According to GFN1-xTB (tight binding), C3Ge2Si3 (P3m1, #156) (remark: doubtful: the cell and its end members may not have kept one structure) has an energy of mixing from Ge5Si3 and C5Si3 in the P3m1 structure of 132.0 meV/atom.